{"compound": "Zn2Au", "space_group": "#12", "method": "PBEsol", "compression modulus [GPa]": 120}
{"compound": "ZnCd5S4Se2", "space_group": "#156", "method": "PBEsol", "compression modulus [GPa]": 59}
{"compound": "Cu2Mg2Ca3As4", "space_group": "#164", "method": "PBEsol", "compression modulus [GPa]": 62}
{"compound": "Bi3Al5Se3", "space_group": "#25", "method": "PBEsol", "compression modulus [GPa]": 30}